Bi2Pd3O8 (C2/m)
functional: DFT (r2SCAN)
elastic constant (C44): 32.5 GPa
elastic constant (C55): 51.3 GPa
elastic constant (C66): 7.4 GPa
elastic constant (C15): -0.1 GPa
elastic constant (C25): -10.2 GPa
elastic constant (C35): 12.2 GPa

La4CoNi3 (Pmm2, No. 25)
functional: DFT (r2SCAN)
elastic constant (C11): 76.7 GPa
elastic constant (C12): 43.0 GPa
elastic constant (C13): 36.0 GPa
elastic constant (C22): 71.5 GPa
elastic constant (C23): 54.5 GPa
elastic constant (C33): 53.5 GPa

Li2CuW2O8 (P-1, No. 2)
functional: DFT (r2SCAN)
elastic constant (C44): 53.1 GPa
elastic constant (C55): 69.6 GPa
elastic constant (C66): 53.6 GPa
elastic constant (C14): 5.7 GPa
elastic constant (C15): -56.1 GPa
elastic constant (C16): 29.9 GPa

WFe2P12 (Pbcn, No. 60)
functional: DFT (r2SCAN)
elastic constant (C11): 361 GPa
elastic constant (C12): 68.8 GPa
elastic constant (C13): 63.1 GPa
elastic constant (C22): 331 GPa
elastic constant (C23): 63.8 GPa
elastic constant (C33): 358 GPa

ScZr3Ir4 (Pmmm)
functional: DFT (r2SCAN)
elastic constant (C11): 271 GPa
elastic constant (C12): 174 GPa
elastic constant (C13): 175 GPa
elastic constant (C22): 257 GPa
elastic constant (C23): 145 GPa
elastic constant (C33): 259 GPa

K3B3O4(OH)4·2H2O (Cmc21)
functional: DFT (r2SCAN)
elastic constant (C44): 9.5 GPa
elastic constant (C55): 12.2 GPa
elastic constant (C66): 19.4 GPa

C16H11CdIN2O (P-1, No. 2)
functional: r2SCAN+rVV10
elastic constant (C11): 21.0 GPa
elastic constant (C12): 6.0 GPa
elastic constant (C13): 7.1 GPa
elastic constant (C22): 21.9 GPa
elastic constant (C23): 7.3 GPa
elastic constant (C33): 18.4 GPa

Y2CoRuGa (Imm2)
functional: DFT (r2SCAN)
elastic constant (C11): 148 GPa
elastic constant (C12): 53.5 GPa
elastic constant (C13): 108 GPa
elastic constant (C22): 121 GPa
elastic constant (C23): 74.0 GPa
elastic constant (C33): 158 GPa

La6As2PS3 (C2/m, No. 12)
functional: r2SCAN+rVV10
elastic constant (C44): 79.7 GPa
elastic constant (C55): 37.3 GPa
elastic constant (C66): 33.7 GPa
elastic constant (C15): 21.9 GPa
elastic constant (C25): -10.7 GPa
elastic constant (C35): -7.6 GPa

AgPtTe4 (P2/m, No. 10)
functional: r2SCAN+rVV10
elastic constant (C44): 28.5 GPa
elastic constant (C55): 26.7 GPa
elastic constant (C66): 40.0 GPa
elastic constant (C15): -1.2 GPa
elastic constant (C25): 16.7 GPa
elastic constant (C35): -12.1 GPa

Y5Pd4Ga (P4/mmm)
functional: DFT (r2SCAN)
elastic constant (C11): 138 GPa
elastic constant (C12): 66.4 GPa
elastic constant (C13): 66.4 GPa
elastic constant (C33): 140 GPa
elastic constant (C44): 33.1 GPa
elastic constant (C66): 34.4 GPa

HfTaMn (Imma, No. 74)
functional: DFT (r2SCAN)
elastic constant (C11): 249 GPa
elastic constant (C12): 77.0 GPa
elastic constant (C13): 60.6 GPa
elastic constant (C22): 253 GPa
elastic constant (C23): 114 GPa
elastic constant (C33): 181 GPa